Simulation summary

formula; case; theory; remark; result
gaseous IrCl(CO)2; name: dicarbonylchloroiridium; G0W0@ωB97X-D3(BJ)//ωB97X-D3(BJ); not checked against measurements; "binding energy of occupied level 13 (counted from the highest, with levels of like energy grouped) 24.7 eV; binding energy of occupied level 14 (counted from the highest, with levels of like energy grouped) 35.5 eV"
gaseous IrClBr; name: bromochloroiridium; G0W0@ωB97X-D3(BJ)//ωB97X-D3(BJ); not checked against measurements; "binding energy of occupied level 13 (counted from the highest, with levels of like energy grouped) 14.9 eV; binding energy of occupied level 14 (counted from the highest, with levels of like energy grouped) 15.4 eV; binding energy of occupied level 15 (counted from the highest, with levels of like energy grouped) 24.5 eV; binding energy of occupied level 16 (counted from the highest, with levels of like energy grouped) 25.3 eV"
gaseous MnBr3; name: manganese tribromide; G0W0@ωB97X-D3(BJ)//ωB97X-D3(BJ); not checked against measurements; "binding energy of occupied level 13 (counted from the highest, with levels of like energy grouped) 13.4 eV; binding energy of occupied level 14 (counted from the highest, with levels of like energy grouped) 13.6 eV; binding energy of occupied level 15 (counted from the highest, with levels of like energy grouped) 14.2 eV; binding energy of occupied level 16 (counted from the highest, with levels of like energy grouped) 14.5 eV; binding energy of occupied level 17 (counted from the highest, with levels of like energy grouped) 24.0 eV; binding energy of occupied level 18 (counted from the highest, with levels of like energy grouped) 24.1 eV"
gaseous AlMe(nBu); name: butyl(methyl)aluminium; G0W0@ωB97X-D3(BJ)//ωB97X-D3(BJ); not checked against measurements; "binding energy of occupied level 13 (counted from the highest, with levels of like energy grouped) 18.9 eV; binding energy of occupied level 14 (counted from the highest, with levels of like energy grouped) 20.9 eV; binding energy of occupied level 15 (counted from the highest, with levels of like energy grouped) 21.7 eV; binding energy of occupied level 16 (counted from the highest, with levels of like energy grouped) 23.1 eV; binding energy of occupied level 17 (counted from the highest, with levels of like energy grouped) 25.3 eV"
gaseous AlMe(NEt2); name: (diethylamido)(methyl)aluminium; G0W0@ωB97X-D3(BJ)//ωB97X-D3(BJ); not checked against measurements; "binding energy of occupied level 13 (counted from the highest, with levels of like energy grouped) 14.5 eV; binding energy of occupied level 14 (counted from the highest, with levels of like energy grouped) 15.9 eV; binding energy of occupied level 15 (counted from the highest, with levels of like energy grouped) 16.5 eV; binding energy of occupied level 16 (counted from the highest, with levels of like energy grouped) 18.7 eV; binding energy of occupied level 17 (counted from the highest, with levels of like energy grouped) 20.8 eV; binding energy of occupied level 18 (counted from the highest, with levels of like energy grouped) 21.8 eV"
gaseous Nb(SH)5; name: pentakis(sulfanyl)niobium; G0W0@ωB97X-D3(BJ)//ωB97X-D3(BJ); not checked against measurements; binding energy of occupied level 13 (counted from the highest, with levels of like energy grouped) 22.9 eV
gaseous YH(OiPr)2; name: hydridodiisopropoxoyttrium; G0W0@ωB97X-D3(BJ)//ωB97X-D3(BJ); not checked against measurements; "binding energy of occupied level 13 (counted from the highest, with levels of like energy grouped) 29.2 eV; binding energy of occupied level 14 (counted from the highest, with levels of like energy grouped) 32.6 eV"
gaseous GaMe(iPr); name: isopropyl(methyl)gallium; G0W0@ωB97X-D3(BJ)//ωB97X-D3(BJ); not checked against measurements; "binding energy of occupied level 13 (counted from the highest, with levels of like energy grouped) 22.3 eV; binding energy of occupied level 14 (counted from the highest, with levels of like energy grouped) 24.8 eV; binding energy of occupied level 15 (counted from the highest, with levels of like energy grouped) 25.2 eV; binding energy of occupied level 16 (counted from the highest, with levels of like energy grouped) 25.5 eV"